| Compound | Theory | Remark | Result |
|---|---|---|---|
| Ir/Ru(10-10) (single adatom) | GGA-PBEsol | - | shortest distance to an Ru atom at the transition state of the lowest-barrier hop 2.33 angstrom; zTS − z_top(clean) for the lowest-barrier hop 1.46 angstrom; net atomic charge from Bader analysis at the saddle of the easiest hop -0.34 e; magnitude of the adatom's Hirshfeld spin moment at the transition state of the lowest-barrier hop 0.00 μ_B |
| a single Co adatom on one layer of pseudomorphic Ru on Ta(110) | GGA-PBEsol | functionals disagree on its spin; the clean slab's structure differs between functionals; the added element's arrangement is assumed | shortest distance to an Ru atom at the transition state of the lowest-barrier hop 2.25 angstrom; zTS − z_top(clean) for the lowest-barrier hop 0.06 angstrom; net atomic charge from Bader analysis at the saddle of the easiest hop -0.32 e; magnitude of the adatom's Hirshfeld spin moment at the transition state of the lowest-barrier hop 0.00 μ_B |
| single molybdenum adatom on Cu(111) whose surface layer is a quarter Ru | GGA-PBEsol | the adatom is metastable, as it's lower once it enters or rearranges the surface; the added element's arrangement is assumed | d_min(adatom–Ru) at the lowest-energy adsorption site 2.11 angstrom; elevation above the unadsorbed surface's outermost atom at the energetically lowest site 1.79 angstrom; Bader charge in the most favourable adsorption site 0.50 e; absolute value of the Hirshfeld-projected spin moment on the adatom, most stable site 1.61 μ_B |
| lone tungsten adatom on a pseudomorphic Ru monolayer film on Rh(111) | GGA-PBEsol | the added element's arrangement is assumed | shortest distance to an Ru atom at the transition state of the lowest-barrier hop 2.25 angstrom; zTS − z_top(clean) for the lowest-barrier hop 1.68 angstrom; net atomic charge from Bader analysis at the saddle of the easiest hop 0.50 e; magnitude of the adatom's Hirshfeld spin moment at the transition state of the lowest-barrier hop 0.00 μ_B |